Relaxed structures from a DFT study of Sn on Hf's site next to Ta on Hf's site in HfO2 (P21/c)

They can include metastable forms and reference structures, such as a clean host or a free molecule. Learned potentials proposed many of the starting structures, and made any amorphous part.

A periodic cell (Hf46O96SnTa, charge -3, net moment 2 μB), relaxed in HSE06:
144
Lattice="-4.2489 10.3633 -5.2169 4.2489 10.3633 5.2169 11.0918 -5.1816 -5.2374" pbc="T T T"
Sn 7.912 5.349 -8.88
O 5.992 6.641 -7.791
O 6.707 9.064 -7.741
O 6.462 3.671 -7.636
O 8.472 0.85 -7.051
O 8.491 11.273 -7.051
O 3.31 6.006 -7.011
O 8.577 6.094 -6.896
Hf 5.093 4.971 -6.758
Hf 5.105 10.126 -6.773
Hf 7.316 2.36 -6.305
Hf 2.198 7.548 -6.316
Hf 7.311 7.519 -6.313
O 8.975 -1.675 -6.019
O 9.014 3.42 -6.039
O 3.888 3.472 -6.003
O -1.208 8.638 -6.023
O 3.922 8.617 -6.046
O 9.009 8.687 -6.01
O 10.728 -3.786 -5.531
O 10.848 1.264 -5.354
O 5.724 11.614 -5.354
O 5.73 1.248 -5.337
O 0.645 6.41 -5.344
O 5.728 6.414 -5.275
O 10.852 6.49 -5.27
O 0.623 11.614 -5.336
O 10.846 11.559 -5.348
O 6.215 3.922 -5.077
O 1.124 9.099 -5.144
O 6.213 9.111 -5.126
O 8.043 1.707 -4.397
O 2.927 6.918 -4.411
O 8.01 6.942 -4.367
O 2.93 12.088 -4.431
O 8.034 12.073 -4.443
O -2.153 12.242 -4.446
Hf 9.747 2.839 -4.183
Hf 9.745 13.175 -4.156
Hf 9.805 -2.421 -4.142
Hf 4.66 2.811 -4.14
Hf -0.419 7.96 -4.135
Hf 4.661 7.986 -4.148
Hf 9.763 7.977 -4.143
Hf -0.449 13.197 -4.142
Hf 4.642 13.155 -4.149
Hf 6.885 0.198 -3.699
Hf 11.986 0.232 -3.72
Hf 1.767 5.391 -3.693
Hf 6.86 5.401 -3.694
Hf 11.967 5.405 -3.714
Hf 1.744 10.565 -3.686
Hf 6.876 10.571 -3.718
Hf 11.984 10.569 -3.73
Hf 6.865 15.757 -3.703
O 3.525 9.529 -3.459
O 8.601 -0.888 -3.424
O 3.49 4.327 -3.427
O 8.566 4.316 -3.413
O -1.353 9.496 -3.354
O 8.58 9.495 -3.415
O 3.482 14.677 -3.435
O 8.554 14.679 -3.426
O 10.41 1.343 -2.752
O 10.408 11.611 -2.772
O 5.313 1.327 -2.727
O 0.186 6.494 -2.725
O 5.299 6.53 -2.706
O 10.382 6.504 -2.713
O 0.216 11.737 -2.712
O 5.327 11.697 -2.749
O 5.286 16.881 -2.735
O 5.791 -1.346 -2.513
O 0.675 3.848 -2.502
O 5.78 3.843 -2.493
O 10.872 3.858 -2.523
O 0.899 8.998 -2.527
O 5.805 9.024 -2.515
O 10.897 8.998 -2.517
O 0.684 14.232 -2.484
O 5.774 14.199 -2.506
O 12.707 6.074 -1.855
O 7.613 0.841 -1.805
O 2.505 0.864 -1.81
O 7.592 6.03 -1.78
O 2.505 6.055 -1.815
O 7.621 11.234 -1.816
O 2.553 11.257 -1.843
O 2.507 16.391 -1.805
Hf 4.23 10.15 -1.555
Hf 9.346 10.15 -1.55
Hf 4.215 -0.224 -1.525
Hf -0.902 4.957 -1.514
Hf 4.227 4.979 -1.525
Hf 9.323 4.967 -1.533
Ta -0.769 10.131 -1.506
Hf -0.899 15.322 -1.516
Hf 4.214 15.315 -1.532
Hf 1.324 2.377 -1.086
Hf 6.44 2.36 -1.095
Hf 11.532 2.383 -1.114
Hf 1.32 7.573 -1.092
Hf 6.439 7.563 -1.088
Hf 11.558 7.556 -1.092
Hf 1.309 12.702 -1.081
Hf 6.453 12.741 -1.096
Hf 1.302 17.931 -1.095
O 8.157 3.438 -0.83
O 3.075 3.487 -0.845
O 13.125 3.556 -0.795
O 3.08 8.645 -0.812
O 8.163 8.633 -0.82
O 3.047 13.813 -0.813
O 4.877 6.441 -0.105
O 9.975 6.439 -0.118
O 4.895 11.614 -0.149
O 0.092 19.287 -0.097
O 5.382 3.937 0.105
O 10.43 3.929 0.104
O 0.241 3.956 0.103
O 0.303 9.081 0.131
O 5.379 9.111 0.083
O 10.462 9.108 0.099
O 0.26 14.265 0.118
O 5.358 14.277 0.111
O 2.088 6.909 0.796
O 7.176 6.917 0.811
O 12.282 6.903 0.796
O 2.112 12.036 0.776
O 7.191 12.086 0.798
O 2.061 17.279 0.806
Hf 3.793 8.002 1.073
Hf 8.904 7.987 1.073
Hf 3.793 13.16 1.072
Hf 6.006 5.4 1.533
Hf 6.012 10.575 1.502
O 2.645 4.367 1.791
O 2.602 9.48 1.814
O 7.744 9.499 1.795
O 2.614 14.65 1.806
O 4.468 11.686 2.431
O 4.45 6.54 2.497
O 4.954 9.046 2.656
Hf 3.35 10.148 3.689

A periodic cell (Hf46O96SnTa, charge -1), relaxed in HSE06:
144
Lattice="-4.2489 10.3633 -5.2169 4.2489 10.3633 5.2169 11.0918 -5.1816 -5.2374" pbc="T T T"
Sn 7.827 5.351 -8.956
O 6.022 6.72 -7.705
O 6.756 9.039 -7.684
O 6.461 3.668 -7.631
O 8.484 0.887 -7.062
O 3.325 6.023 -7.016
O 8.493 11.269 -7.048
O 8.479 6.187 -6.882
Hf 5.079 4.955 -6.752
Hf 5.102 10.124 -6.757
Hf 7.285 2.345 -6.31
Ta 7.279 7.527 -6.299
Hf 2.196 7.55 -6.311
O 8.975 -1.661 -6.013
O 3.883 3.473 -6.006
O 8.989 3.493 -6.033
O -1.213 8.642 -6.023
O 3.914 8.635 -6.02
O 8.927 8.665 -6.033
O 10.73 -3.786 -5.531
O 10.845 1.281 -5.356
O 10.846 11.565 -5.352
O 5.734 1.249 -5.339
O 0.639 6.423 -5.341
O 5.778 6.44 -5.294
O 10.848 6.448 -5.338
O 0.627 11.614 -5.336
O 5.731 11.591 -5.34
O 6.203 3.931 -5.08
O 1.109 9.098 -5.108
O 6.241 9.065 -5.132
O -2.148 12.2 -4.475
O 8.048 1.713 -4.407
O 2.938 6.902 -4.415
O 7.987 6.957 -4.427
O 2.927 12.082 -4.421
O 8.036 12.075 -4.432
Hf 9.757 2.806 -4.151
Hf -0.458 13.186 -4.157
Hf 9.747 13.17 -4.156
Hf 9.802 -2.405 -4.149
Hf 4.649 2.807 -4.136
Hf -0.448 7.968 -4.14
Hf 4.646 7.988 -4.133
Hf 9.753 7.984 -4.143
Hf 4.646 13.161 -4.145
Hf 6.889 0.199 -3.692
Hf 11.995 0.228 -3.714
Hf 1.762 5.389 -3.699
Hf 6.861 5.385 -3.686
Hf 11.978 5.407 -3.709
Hf 1.745 10.574 -3.692
Hf 6.875 10.572 -3.708
Hf 11.977 10.572 -3.73
Hf 6.87 15.763 -3.708
O 8.63 -0.879 -3.414
O 3.485 4.32 -3.422
O 8.589 4.329 -3.436
O -1.447 9.507 -3.362
O 3.486 9.505 -3.429
O 8.581 9.482 -3.42
O 3.479 14.672 -3.431
O 8.578 14.701 -3.43
O 10.408 11.611 -2.765
O 5.321 1.33 -2.728
O 10.414 1.326 -2.743
O 0.197 6.517 -2.727
O 5.302 6.523 -2.717
O 10.384 6.51 -2.747
O 0.196 11.713 -2.71
O 5.311 11.694 -2.742
O 5.292 16.883 -2.737
O 5.795 -1.339 -2.501
O 5.789 3.847 -2.496
O 10.877 3.843 -2.523
O 0.664 3.859 -2.503
O 0.761 9.034 -2.454
O 5.789 9.029 -2.519
O 10.895 9.003 -2.519
O 0.677 14.225 -2.488
O 5.78 14.203 -2.51
O 7.624 0.847 -1.805
O 2.504 0.868 -1.823
O 7.61 6.046 -1.806
O 2.509 6.06 -1.818
O 12.699 6.066 -1.848
O 2.511 11.244 -1.816
O 7.617 11.232 -1.824
O 2.507 16.397 -1.814
Hf 4.211 -0.221 -1.527
Hf -0.905 4.967 -1.517
Hf 4.231 4.976 -1.526
Hf 9.331 4.967 -1.535
Hf -0.86 10.137 -1.491
Hf 9.339 10.145 -1.544
Hf 4.223 10.155 -1.541
Hf -0.913 15.324 -1.526
Hf 4.221 15.328 -1.538
Hf 1.326 2.38 -1.1
Hf 6.443 2.363 -1.094
Hf 11.538 2.381 -1.102
Hf 1.343 7.553 -1.089
Hf 6.44 7.562 -1.091
Hf 11.56 7.563 -1.093
Hf 1.326 12.743 -1.093
Hf 6.443 12.74 -1.098
Hf 1.302 17.925 -1.104
O 8.163 3.442 -0.832
O 3.065 3.494 -0.841
O 13.154 3.534 -0.801
O 3.061 8.648 -0.806
O 8.16 8.635 -0.819
O 3.042 13.827 -0.811
O 4.874 6.444 -0.109
O 9.989 6.439 -0.128
O 4.879 11.621 -0.145
O 0.125 19.321 -0.069
O 5.377 3.933 0.101
O 10.441 3.924 0.103
O 0.234 3.963 0.118
O 0.231 9.114 0.113
O 5.368 9.111 0.079
O 10.464 9.11 0.106
O 0.203 14.258 0.105
O 5.352 14.281 0.108
O 2.075 6.914 0.799
O 7.18 6.907 0.797
O 12.298 6.909 0.797
O 2.072 12.076 0.789
O 7.188 12.081 0.788
O 2.057 17.278 0.799
Hf 3.798 7.998 1.077
Hf 8.901 7.988 1.075
Hf 3.788 13.166 1.077
Hf 6.008 5.397 1.526
Hf 6.011 10.575 1.499
O 2.638 4.352 1.792
O 2.596 9.486 1.804
O 7.74 9.494 1.796
O 2.603 14.659 1.808
O 4.462 11.688 2.43
O 4.436 6.523 2.498
O 4.94 9.036 2.657
Hf 3.346 10.149 3.682

A periodic cell (Hf46O96SnTa, charge +1), relaxed in HSE06:
144
Lattice="-4.2489 10.3633 -5.2169 4.2489 10.3633 5.2169 11.0918 -5.1816 -5.2374" pbc="T T T"
Sn 7.781 5.334 -8.857
O 6.213 6.472 -8.029
O 6.671 3.841 -7.725
O 6.645 9.014 -7.737
O 8.496 0.879 -7.045
O 3.384 6.069 -7.05
O 8.518 6.069 -7.043
O 8.485 11.235 -7.047
Hf 5.081 4.961 -6.756
Hf 5.084 10.146 -6.754
Hf 7.317 2.37 -6.309
Hf 2.197 7.557 -6.318
Hf 7.322 7.564 -6.324
O 9.004 -1.687 -6.024
O 3.902 3.473 -6.021
O 9.028 3.469 -6.025
O 3.905 8.649 -6.023
O -1.216 8.675 -6.008
O 9.026 8.655 -6.028
O 10.85 -3.801 -5.505
O 5.746 6.447 -5.373
O 10.864 11.65 -5.353
O 10.855 1.246 -5.343
O 5.743 1.257 -5.34
O 0.627 6.445 -5.343
O 10.861 6.442 -5.344
O 0.604 11.62 -5.336
O 5.737 11.625 -5.345
O 6.216 3.925 -5.116
O 1.108 9.109 -5.116
O 6.222 9.109 -5.122
O -2.255 12.063 -4.485
O 8.055 1.713 -4.427
O 2.942 6.885 -4.43
O 8.052 6.9 -4.437
O 2.923 12.085 -4.424
O 8.055 12.079 -4.437
Hf 9.775 -2.375 -4.165
Hf 4.656 2.799 -4.144
Hf 9.767 2.805 -4.14
Hf -0.449 7.976 -4.137
Hf 4.659 7.988 -4.147
Hf 9.766 7.996 -4.143
Hf -0.488 13.146 -4.125
Hf 4.648 13.172 -4.142
Hf 9.761 13.175 -4.146
Hf 6.876 0.211 -3.706
Hf 11.99 0.21 -3.711
Hf 1.776 5.401 -3.706
Hf 6.877 5.396 -3.711
Hf 11.983 5.404 -3.712
Hf 1.76 10.578 -3.7
Hf 6.872 10.582 -3.709
Hf 11.995 10.587 -3.709
Hf 6.874 15.763 -3.711
O 8.589 -0.882 -3.421
O 3.467 4.288 -3.403
O 8.588 4.305 -3.417
O -1.598 9.487 -3.395
O 3.472 9.486 -3.421
O 8.586 9.489 -3.416
O 3.462 14.673 -3.418
O 8.58 14.656 -3.411
O 5.298 1.328 -2.726
O 10.424 1.33 -2.735
O 0.206 6.492 -2.727
O 5.293 6.496 -2.737
O 10.416 6.521 -2.735
O 0.183 11.697 -2.727
O 5.303 11.696 -2.734
O 10.426 11.7 -2.737
O 5.31 16.881 -2.734
O 5.775 -1.33 -2.498
O 5.781 3.842 -2.5
O 10.903 3.851 -2.509
O 0.677 9.015 -2.495
O 5.782 9.021 -2.511
O 10.904 9.037 -2.511
O 0.666 14.208 -2.503
O 5.778 14.214 -2.502
O 0.702 3.775 -2.44
O 2.471 0.943 -1.791
O 7.613 0.871 -1.818
O 2.502 6.037 -1.807
O 7.617 6.06 -1.826
O 12.729 6.069 -1.839
O 2.493 11.231 -1.813
O 7.618 11.246 -1.826
O 2.502 16.435 -1.821
Hf 4.234 -0.218 -1.519
Hf -0.891 4.964 -1.513
Hf 4.209 4.955 -1.534
Hf 9.332 4.969 -1.534
Hf -0.86 10.139 -1.497
Hf 4.214 10.144 -1.539
Hf 9.331 10.151 -1.536
Hf -0.888 15.339 -1.521
Hf 4.218 15.336 -1.536
Ta 1.31 2.338 -1.112
Hf 6.439 2.371 -1.095
Hf 11.556 2.375 -1.102
Hf 1.332 7.547 -1.083
Hf 6.439 7.551 -1.099
Hf 11.548 7.564 -1.098
Hf 1.327 12.745 -1.091
Hf 6.44 12.739 -1.098
Hf 1.338 17.928 -1.093
O 2.94 3.421 -0.81
O 8.142 3.473 -0.805
O 13.289 3.462 -0.822
O 3.046 8.634 -0.809
O 8.144 8.658 -0.799
O 3.043 13.832 -0.81
O 4.873 6.43 -0.127
O 9.985 6.445 -0.122
O 4.87 11.618 -0.126
O 0.279 3.904 0.095
O 5.281 3.909 0.101
O 10.465 3.926 0.099
O 0.251 9.1 0.12
O 5.351 9.107 0.105
O 10.46 9.104 0.106
O 0.245 14.303 0.116
O 5.349 14.293 0.121
O 0.226 19.573 0.143
O 2.075 6.894 0.803
O 7.176 6.9 0.792
O 12.319 6.881 0.768
O 2.076 12.087 0.796
O 7.187 12.068 0.786
O 2.075 17.274 0.796
Hf 3.785 7.987 1.082
Hf 8.888 7.991 1.077
Hf 3.782 13.17 1.067
Hf 5.996 5.393 1.511
Hf 6.002 10.571 1.488
O 2.604 4.289 1.812
O 2.621 9.506 1.798
O 7.708 9.501 1.829
O 2.645 14.685 1.809
O 4.441 6.516 2.488
O 4.485 11.714 2.486
O 4.921 9.039 2.727
Hf 3.341 10.162 3.683

A periodic cell (Hf46O96SnTa, charge +1), relaxed in HSE06:
144
Lattice="-4.2489 10.3633 -5.2169 4.2489 10.3633 5.2169 11.0918 -5.1816 -5.2374" pbc="T T T"
Sn 7.751 5.358 -8.918
O 6.237 6.509 -7.954
O 6.673 3.863 -7.738
O 6.685 8.945 -7.662
O 8.481 0.887 -7.048
O 3.385 6.071 -7.047
O 8.468 6.13 -6.996
O 8.479 11.225 -7.038
Hf 5.071 4.956 -6.766
Hf 5.087 10.141 -6.746
Hf 7.311 2.38 -6.315
Ta 7.324 7.538 -6.325
Hf 2.19 7.56 -6.31
O 8.936 8.62 -6.059
O 9.016 -1.712 -6.036
O 3.906 3.463 -6.033
O 9.01 3.496 -6.019
O -1.213 8.66 -6.007
O 3.908 8.655 -6.016
O 10.818 -3.901 -5.378
O 10.85 1.271 -5.354
O 5.801 6.485 -5.42
O 10.855 11.636 -5.357
O 5.747 1.26 -5.342
O 0.625 6.445 -5.335
O 10.837 6.45 -5.348
O 0.623 11.619 -5.334
O 5.743 11.602 -5.338
O 6.202 3.944 -5.121
O 1.106 9.104 -5.105
O 6.26 9.067 -5.13
O 8.017 6.93 -4.486
O 8.053 1.723 -4.43
O 2.957 6.879 -4.436
O -2.209 12.059 -4.417
O 2.937 12.078 -4.426
O 8.05 12.084 -4.431
Hf 9.771 -2.389 -4.165
Hf 9.763 13.173 -4.155
Hf 4.648 2.799 -4.143
Hf 9.769 2.803 -4.146
Hf -0.468 7.991 -4.134
Hf 4.647 7.998 -4.14
Hf 9.768 7.99 -4.137
Hf -0.477 13.154 -4.135
Hf 4.651 13.17 -4.14
Hf 6.885 0.211 -3.702
Hf 11.999 0.225 -3.72
Hf 1.758 5.394 -3.701
Hf 6.875 5.384 -3.704
Hf 11.987 5.402 -3.711
Hf 1.757 10.582 -3.703
Hf 6.877 10.577 -3.705
Hf 11.98 10.589 -3.713
Hf 6.868 15.763 -3.709
O 8.628 -0.866 -3.419
O 3.468 4.292 -3.409
O 8.592 4.321 -3.429
O -1.637 9.503 -3.37
O 3.472 9.486 -3.415
O 8.593 9.49 -3.43
O 3.472 14.668 -3.414
O 8.595 14.677 -3.423
O 5.31 6.508 -2.762
O 5.316 1.333 -2.731
O 10.429 1.312 -2.738
O 0.196 6.519 -2.727
O 10.406 6.525 -2.744
O 0.184 11.693 -2.718
O 5.306 11.698 -2.731
O 10.417 11.71 -2.737
O 5.31 16.88 -2.729
O 5.791 -1.331 -2.504
O 0.659 3.849 -2.495
O 10.893 3.84 -2.514
O 5.792 3.85 -2.508
O 0.662 9.033 -2.491
O 5.784 9.031 -2.512
O 10.899 9.035 -2.515
O 0.665 14.207 -2.499
O 5.786 14.216 -2.506
O 2.504 0.88 -1.824
O 7.627 0.869 -1.816
O 2.505 6.052 -1.816
O 7.628 6.071 -1.844
O 12.713 6.051 -1.828
O 2.497 11.237 -1.812
O 7.618 11.237 -1.828
O 2.503 16.43 -1.822
Hf 4.218 -0.213 -1.531
Hf -0.898 4.972 -1.523
Hf 4.213 4.954 -1.529
Hf 9.334 4.966 -1.535
Hf -0.862 10.145 -1.497
Hf 4.218 10.15 -1.528
Hf 9.333 10.155 -1.533
Hf -0.895 15.341 -1.537
Hf 4.218 15.334 -1.531
Hf 1.313 2.365 -1.093
Hf 6.442 2.373 -1.093
Hf 11.555 2.374 -1.098
Hf 1.332 7.552 -1.094
Hf 6.442 7.558 -1.1
Hf 11.55 7.564 -1.099
Hf 1.328 12.742 -1.093
Hf 6.434 12.737 -1.098
Hf 1.334 17.924 -1.092
O 3.027 3.458 -0.79
O 8.156 3.468 -0.812
O 13.284 3.453 -0.827
O 3.042 8.644 -0.805
O 8.157 8.651 -0.812
O 3.03 13.84 -0.802
O 4.876 6.436 -0.131
O 9.989 6.435 -0.126
O 4.868 11.623 -0.122
O 0.23 3.939 0.131
O 5.344 3.916 0.106
O 10.471 3.919 0.099
O 0.243 9.114 0.111
O 5.354 9.106 0.103
O 10.47 9.108 0.103
O 0.181 14.296 0.1
O 5.349 14.289 0.105
O 0.241 19.516 0.124
O 2.071 6.893 0.797
O 7.187 6.891 0.78
O 12.3 6.901 0.784
O 2.056 12.094 0.8
O 7.188 12.071 0.78
O 2.066 17.271 0.799
Hf 3.79 7.992 1.08
Hf 8.898 7.989 1.075
Hf 3.781 13.176 1.082
Hf 6.006 5.392 1.509
Hf 6.008 10.579 1.514
O 2.605 4.3 1.814
O 2.607 9.495 1.797
O 7.72 9.482 1.807
O 2.598 14.679 1.805
O 4.429 6.501 2.49
O 4.437 11.695 2.483
O 4.914 9.022 2.718
Hf 3.347 10.161 3.687

A periodic cell (Hf46O96SnTa, net moment 1 μB), relaxed in HSE06:
144
Lattice="-4.2489 10.3633 -5.2169 4.2489 10.3633 5.2169 11.0918 -5.1816 -5.2374" pbc="T T T"
Sn 7.75 5.357 -8.893
O 6.179 6.493 -7.971
O 6.666 3.846 -7.736
O 6.647 9.02 -7.733
O 8.502 6.07 -7.051
O 8.5 0.87 -7.045
O 3.37 6.058 -7.041
O 8.484 11.237 -7.047
Hf 5.083 4.968 -6.756
Hf 5.082 10.146 -6.759
Hf 7.321 2.366 -6.319
Hf 2.19 7.56 -6.315
Hf 7.309 7.56 -6.321
O 9.005 -1.703 -6.022
O 3.907 3.465 -6.034
O 9.027 3.469 -6.033
O -1.214 8.658 -6.021
O 3.904 8.65 -6.029
O 9.02 8.653 -6.027
O 10.835 -3.888 -5.378
O 10.857 1.247 -5.352
O 5.738 6.443 -5.353
O 10.857 6.444 -5.35
O 10.856 11.633 -5.352
O 5.745 1.256 -5.347
O 0.623 6.441 -5.343
O 0.613 11.624 -5.343
O 5.738 11.623 -5.348
O 6.219 3.925 -5.122
O 1.102 9.111 -5.114
O 6.217 9.108 -5.12
O -2.224 12.056 -4.482
O 8.054 1.716 -4.433
O 2.937 6.9 -4.434
O 8.052 6.896 -4.437
O 2.931 12.081 -4.431
O 8.051 12.08 -4.436
Hf 9.776 -2.382 -4.161
Hf 9.763 13.172 -4.15
Hf 4.654 2.805 -4.149
Hf 9.768 2.806 -4.149
Hf -0.46 7.985 -4.139
Hf 4.649 7.988 -4.145
Hf 9.765 7.992 -4.147
Hf -0.488 13.161 -4.148
Hf 4.649 13.171 -4.147
Hf 6.875 0.211 -3.707
Hf 11.988 0.213 -3.716
Hf 1.761 5.395 -3.705
Hf 6.871 5.397 -3.708
Hf 11.99 5.403 -3.713
Hf 1.754 10.582 -3.705
Hf 6.87 10.58 -3.71
Hf 11.996 10.581 -3.706
Hf 6.872 15.763 -3.709
O 8.586 -0.878 -3.422
O 3.479 4.307 -3.421
O 8.588 4.305 -3.423
O -1.619 9.491 -3.406
O 3.469 9.49 -3.418
O 8.586 9.489 -3.422
O 3.466 14.67 -3.42
O 8.585 14.665 -3.42
O 5.304 1.334 -2.735
O 10.423 1.333 -2.74
O 0.196 6.51 -2.729
O 5.306 6.515 -2.736
O 10.418 6.517 -2.739
O 0.186 11.701 -2.733
O 5.303 11.699 -2.736
O 10.427 11.699 -2.738
O 5.306 16.881 -2.735
O 5.775 -1.329 -2.504
O 0.719 3.843 -2.506
O 5.785 3.847 -2.505
O 10.902 3.848 -2.513
O 0.669 9.028 -2.498
O 5.781 9.03 -2.508
O 10.898 9.032 -2.511
O 0.667 14.211 -2.502
O 5.781 14.213 -2.512
O 2.484 0.908 -1.833
O 7.616 0.876 -1.822
O 2.511 6.073 -1.828
O 7.618 6.057 -1.824
O 12.729 6.061 -1.83
O 2.497 11.239 -1.818
O 7.617 11.24 -1.828
O 2.501 16.425 -1.82
Hf 4.208 -0.208 -1.532
Hf -0.87 4.935 -1.522
Hf 4.201 4.955 -1.531
Hf 9.333 4.967 -1.54
Hf -0.876 10.15 -1.513
Hf 4.213 10.146 -1.534
Hf 9.33 10.149 -1.537
Hf -0.892 15.331 -1.521
Hf 4.217 15.332 -1.536
Ta 1.302 2.347 -1.079
Hf 6.437 2.375 -1.1
Hf 11.558 2.376 -1.105
Hf 1.326 7.552 -1.091
Hf 6.435 7.553 -1.099
Hf 11.551 7.561 -1.097
Hf 1.329 12.746 -1.091
Hf 6.441 12.741 -1.102
Hf 1.329 17.924 -1.092
O 2.979 3.491 -0.794
O 8.149 3.469 -0.812
O 13.284 3.463 -0.822
O 3.038 8.65 -0.803
O 8.149 8.65 -0.81
O 3.042 13.834 -0.804
O 4.871 6.433 -0.124
O 9.982 6.44 -0.127
O 4.872 11.621 -0.124
O 0.265 3.915 0.111
O 5.322 3.914 0.105
O 10.467 3.926 0.095
O 0.245 9.106 0.117
O 5.349 9.104 0.103
O 10.459 9.105 0.102
O 0.242 14.295 0.116
O 5.354 14.29 0.097
O 0.239 19.509 0.127
O 2.075 6.893 0.795
O 7.179 6.898 0.789
O 12.297 6.897 0.783
O 2.078 12.083 0.796
O 7.191 12.075 0.774
O 2.075 17.261 0.793
Hf 3.785 7.991 1.082
Hf 8.893 7.989 1.074
Hf 3.796 13.171 1.082
Hf 5.998 5.394 1.512
Hf 6.007 10.583 1.502
O 2.6 4.289 1.82
O 2.614 9.498 1.805
O 7.715 9.494 1.804
O 2.62 14.662 1.814
O 4.438 6.515 2.489
O 4.46 11.701 2.494
O 4.918 9.031 2.722
Hf 3.356 10.164 3.693

A periodic cell (Hf46O96SnTa, net moment 1 μB), relaxed in HSE06:
144
Lattice="-4.2489 10.3633 -5.2169 4.2489 10.3633 5.2169 11.0918 -5.1816 -5.2374" pbc="T T T"
Sn 7.803 5.349 -8.945
O 6.118 6.626 -7.812
O 6.579 3.777 -7.691
O 6.726 9.01 -7.682
O 8.479 0.889 -7.056
O 3.349 6.042 -7.028
O 8.467 6.158 -6.964
O 8.484 11.251 -7.046
Hf 5.077 4.958 -6.759
Hf 5.094 10.132 -6.753
Hf 7.293 2.366 -6.315
Ta 7.29 7.527 -6.32
Hf 2.192 7.554 -6.312
O 8.928 8.644 -6.051
O 8.994 -1.687 -6.025
O 3.895 3.463 -6.024
O 8.996 3.497 -6.025
O 3.909 8.642 -6.021
O -1.216 8.651 -6.015
O 10.776 -3.85 -5.44
O 10.844 1.275 -5.356
O 10.846 11.605 -5.356
O 5.737 1.255 -5.343
O 0.628 6.434 -5.339
O 10.838 6.448 -5.347
O 5.781 6.456 -5.342
O 0.625 11.616 -5.338
O 5.736 11.597 -5.34
O 6.2 3.935 -5.101
O 1.104 9.101 -5.107
O 6.245 9.065 -5.134
O 8.004 6.933 -4.47
O -2.173 12.119 -4.455
O 8.047 1.719 -4.421
O 2.942 6.892 -4.425
O 2.931 12.081 -4.424
O 8.041 12.081 -4.431
Hf 9.784 -2.394 -4.151
Hf 9.756 13.173 -4.152
Hf 4.645 2.802 -4.142
Hf 9.76 2.806 -4.149
Hf -0.457 7.975 -4.139
Hf 4.645 7.991 -4.137
Hf 9.753 7.987 -4.147
Hf -0.469 13.171 -4.147
Hf 4.647 13.167 -4.143
Hf 6.884 0.206 -3.698
Hf 11.991 0.224 -3.717
Hf 1.758 5.39 -3.701
Hf 6.863 5.385 -3.696
Hf 11.98 5.405 -3.71
Hf 1.75 10.579 -3.7
Hf 6.873 10.574 -3.709
Hf 11.975 10.58 -3.721
Hf 6.868 15.764 -3.708
O 8.624 -0.871 -3.416
O 3.473 4.305 -3.417
O 8.587 4.324 -3.431
O -1.56 9.493 -3.366
O 3.475 9.495 -3.423
O 8.582 9.483 -3.426
O 3.472 14.669 -3.423
O 8.587 14.691 -3.429
O 10.409 11.665 -2.75
O 5.315 1.331 -2.732
O 10.418 1.324 -2.74
O 0.194 6.516 -2.728
O 5.301 6.514 -2.735
O 10.394 6.519 -2.747
O 0.185 11.7 -2.718
O 5.305 11.696 -2.738
O 5.298 16.881 -2.734
O 5.789 -1.335 -2.503
O 5.787 3.848 -2.502
O 10.886 3.844 -2.518
O 0.658 3.853 -2.502
O 0.697 9.032 -2.478
O 5.783 9.029 -2.516
O 10.893 9.021 -2.518
O 0.668 14.215 -2.495
O 5.78 14.209 -2.51
O 2.5 0.874 -1.825
O 7.624 0.859 -1.811
O 2.503 6.055 -1.817
O 7.618 6.062 -1.829
O 12.706 6.058 -1.836
O 2.499 11.239 -1.815
O 7.613 11.233 -1.827
O 2.502 16.416 -1.819
Hf 4.211 -0.217 -1.531
Hf -0.906 4.969 -1.521
Hf 4.219 4.964 -1.528
Hf 9.331 4.968 -1.537
Hf -0.863 10.141 -1.494
Hf 9.333 10.149 -1.539
Hf 4.217 10.152 -1.535
Hf -0.911 15.33 -1.532
Hf 4.216 15.331 -1.536
Hf 1.316 2.374 -1.099
Hf 6.441 2.368 -1.096
Hf 11.546 2.378 -1.1
Hf 1.334 7.551 -1.091
Hf 6.437 7.56 -1.095
Hf 11.553 7.565 -1.097
Hf 1.323 12.742 -1.094
Hf 6.436 12.738 -1.099
Hf 1.313 17.924 -1.096
O 3.042 3.476 -0.815
O 8.157 3.458 -0.821
O 13.231 3.485 -0.816
O 3.046 8.646 -0.808
O 8.154 8.644 -0.815
O 3.032 13.833 -0.807
O 4.871 6.44 -0.119
O 9.987 6.438 -0.128
O 4.869 11.622 -0.133
O 0.202 19.426 0.044
O 0.231 3.948 0.12
O 5.357 3.924 0.103
O 10.457 3.922 0.1
O 0.234 9.115 0.111
O 5.356 9.108 0.092
O 10.464 9.109 0.104
O 0.189 14.278 0.102
O 5.347 14.285 0.104
O 2.069 6.904 0.797
O 7.181 6.897 0.787
O 12.296 6.908 0.793
O 2.059 12.086 0.793
O 7.184 12.075 0.783
O 2.062 17.269 0.797
Hf 3.788 7.993 1.078
Hf 8.897 7.988 1.074
Hf 3.781 13.172 1.078
Hf 6.003 5.396 1.518
Hf 6.005 10.577 1.507
O 2.619 4.325 1.8
O 2.599 9.492 1.8
O 7.725 9.486 1.801
O 2.596 14.668 1.806
O 4.43 6.513 2.494
O 4.445 11.693 2.46
O 4.92 9.029 2.692
Hf 3.346 10.155 3.686
